Simulation summary

Formula  Theory  Remark  Effective work function [eV]
crystalline W3TiN4 on an a-ZrO2 substrate, with 4.5 interfacial O atoms per nm²  r²SCAN  a learned potential made the glass; this method failed its lab check  4.628
crystalline Zr3HfC4 on an a-HfO2 substrate  r²SCAN  a learned potential made the glass; this method failed its lab check  4.575